CePdGe (space group Pnma)
functional: a learned potential, Reuss's bound at 300 K, on a structure that the potential relaxed and DFT didn't
bulk modulus in the Reuss approximation at 300 K computed with a machine-learned force field: 90.8 GPa

Na₃TmHg₂Pb₂ (space group R3m)
functional: a learned potential, Reuss's bound at 300 K, on a structure that the potential relaxed and DFT didn't
bulk modulus in the Reuss approximation at 300 K computed with a machine-learned force field: 29.3 GPa

Pr2MgCu6 (space group C2/m)
functional: a learned potential, Reuss's bound at 300 K, on a structure that the potential relaxed and DFT didn't
bulk modulus in the Reuss approximation at 300 K computed with a machine-learned force field: 74.5 GPa

Co₂BeSi (space group Fm-3m)
functional: a learned potential, Reuss's bound at 300 K, on a structure that the potential relaxed and DFT didn't
bulk modulus in the Reuss approximation at 300 K computed with a machine-learned force field: 219 GPa